First-principles data

* SnGaZnP3 (Cm): a calculation of effective masses (r2SCAN on HSE06's structure, without spin-orbit coupling) minimum eigenvalue of the hole effective-mass tensor 0.17 m_0, hole effective mass in the heaviest direction 3.13 m_0, splitting between the top two valence bands at the VBM 0.10 eV, minimum energy separation to the next conduction band for states near the CBM 0.25 eV, smallest energy separation to the next band among states near the valence band maximum 0.07 eV, mean m* of the heavier charge carrier (r²SCAN) 0.36 m_0
* copper(I) bromide-IV: a calculation of effective masses (r2SCAN on HSE06+D3's structure, without spin-orbit coupling) minimum eigenvalue of the hole effective-mass tensor 1.44 m_0, hole effective mass in the heaviest direction 1.84 m_0, splitting between the top two valence bands at the VBM 0.00 eV, minimum energy separation to the next conduction band for states near the CBM 2.72 eV, smallest energy separation to the next band among states near the valence band maximum 0.00 eV [observed: CuBr (F-43m): hole mass 1.4 m_e (from emission band temperature shift, exciton-electron collision emission)]
* zirconium nitride bromide (ZrNBr) (Pmmn): r2SCAN+D4 minimum eigenvalue of the hole effective-mass tensor 0.41 m_0, hole effective mass in the heaviest direction 14.75 m_0, splitting between the top two valence bands at the VBM 0.50 eV, average in-plane electron effective mass 0.35 m_0
* Ge2PoO6 (P-31m): a calculation of effective masses (r2SCAN on HSE06's structure, without spin-orbit coupling) minimum eigenvalue of the hole effective-mass tensor 0.46 m_0, hole effective mass in the heaviest direction 0.73 m_0, splitting between the top two valence bands at the VBM 1.39 eV, minimum energy separation to the next conduction band for states near the CBM 0.02 eV, smallest energy separation to the next band among states near the valence band maximum 1.12 eV
* chalcopyrite CdSiAs2 (I-42d): a calculation of effective masses (r2SCAN on HSE06's structure, without spin-orbit coupling) minimum eigenvalue of the hole effective-mass tensor 0.18 m_0, hole effective mass in the heaviest direction 0.46 m_0, splitting between the top two valence bands at the VBM 0.27 eV, minimum energy separation to the next conduction band for states near the CBM 0.32 eV, smallest energy separation to the next band among states near the valence band maximum 0.20 eV, mean m* of the heavier charge carrier (r²SCAN) 0.30 m_0
* alpha-lithium oxide: a calculation of effective masses (r2SCAN on HSE06's structure, without spin-orbit coupling) minimum eigenvalue of the hole effective-mass tensor 2.18 m_0, hole effective mass in the heaviest direction 2.18 m_0, splitting between the top two valence bands at the VBM 0.00 eV, minimum energy separation to the next conduction band for states near the CBM 5.00 eV, smallest energy separation to the next band among states near the valence band maximum 0.00 eV
* YSBr (Pmmn): a calculation of effective masses (r2SCAN on HSE06+D3's structure, without spin-orbit coupling) minimum eigenvalue of the hole effective-mass tensor 0.25 m_0, hole effective mass in the heaviest direction 17.71 m_0, splitting between the top two valence bands at the VBM 0.10 eV, minimum energy separation to the next conduction band for states near the CBM 0.17 eV, smallest energy separation to the next band among states near the valence band maximum 0.05 eV
* SnCaN2 (R-3m): a calculation of effective masses (r2SCAN on HSE06's structure, without spin-orbit coupling) minimum eigenvalue of the hole effective-mass tensor 0.74 m_0, hole effective mass in the heaviest direction 0.86 m_0, splitting between the top two valence bands at the VBM 0.47 eV, minimum energy separation to the next conduction band for states near the CBM 2.20 eV, smallest energy separation to the next band among states near the valence band maximum 0.00 eV, mean m* of the heavier charge carrier (r²SCAN) 0.78 m_0
* Al2Pb4O7 (P-3m1): a calculation of effective masses (r2SCAN on HSE06's structure, without spin-orbit coupling) minimum eigenvalue of the hole effective-mass tensor 0.47 m_0, hole effective mass in the heaviest direction 4.24 m_0, splitting between the top two valence bands at the VBM 0.39 eV, minimum energy separation to the next conduction band for states near the CBM 1.45 eV, smallest energy separation to the next band among states near the valence band maximum 0.31 eV
* molybdenum sulfide selenide (MoSeS) (P-6m2): r2SCAN+D4 minimum eigenvalue of the hole effective-mass tensor 0.79 m_0, hole effective mass in the heaviest direction 1.02 m_0, splitting between the top two valence bands at the VBM 1.04 eV, average in-plane electron effective mass 0.42 m_0
* antimony sulfobromide (SbSBr) (C2/m): a calculation of effective masses (r2SCAN on HSE06+D3's structure, without spin-orbit coupling) minimum eigenvalue of the hole effective-mass tensor 0.76 m_0, hole effective mass in the heaviest direction 3.30 m_0, splitting between the top two valence bands at the VBM 0.33 eV, minimum energy separation to the next conduction band for states near the CBM 1.00 eV, smallest energy separation to the next band among states near the valence band maximum 0.04 eV
* chalcopyrite magnesium silicon nitride: a calculation of effective masses (r2SCAN on HSE06's structure, without spin-orbit coupling) minimum eigenvalue of the hole effective-mass tensor 1.55 m_0, hole effective mass in the heaviest direction 1.92 m_0, splitting between the top two valence bands at the VBM 0.65 eV, minimum energy separation to the next conduction band for states near the CBM 0.88 eV, smallest energy separation to the next band among states near the valence band maximum 0.19 eV
* ordered Ga0.25Al0.75N (Pm): a calculation of effective masses (r2SCAN on HSE06's structure, without spin-orbit coupling) minimum eigenvalue of the hole effective-mass tensor 1.09 m_0, hole effective mass in the heaviest direction 3.08 m_0, splitting between the top two valence bands at the VBM 0.01 eV, minimum energy separation to the next conduction band for states near the CBM 1.93 eV, smallest energy separation to the next band among states near the valence band maximum 0.00 eV
* potassium hexachloropalladate(IV) (K2PdCl6) (Fm-3m): a calculation of effective masses (r2SCAN on HSE06's structure, without spin-orbit coupling) minimum eigenvalue of the hole effective-mass tensor 2.12 m_0, hole effective mass in the heaviest direction 2.12 m_0, splitting between the top two valence bands at the VBM 0.00 eV, minimum energy separation to the next conduction band for states near the CBM 0.68 eV, smallest energy separation to the next band among states near the valence band maximum 0.00 eV, maximum electron or hole effective mass over all directions (r2SCAN) 2.12 m_0
* Cd2SrO3 (P-3m1): a calculation of effective masses (r2SCAN on HSE06's structure, without spin-orbit coupling) minimum eigenvalue of the hole effective-mass tensor 1.09 m_0, hole effective mass in the heaviest direction 1.61 m_0, splitting between the top two valence bands at the VBM 0.06 eV, minimum energy separation to the next conduction band for states near the CBM 3.30 eV, smallest energy separation to the next band among states near the valence band maximum 0.00 eV
* calcite-type indium borate: a calculation of effective masses (r2SCAN on HSE06's structure, without spin-orbit coupling) minimum eigenvalue of the hole effective-mass tensor 1.37 m_0, hole effective mass in the heaviest direction 4.02 m_0, splitting between the top two valence bands at the VBM 0.59 eV, minimum energy separation to the next conduction band for states near the CBM 3.38 eV, smallest energy separation to the next band among states near the valence band maximum 0.18 eV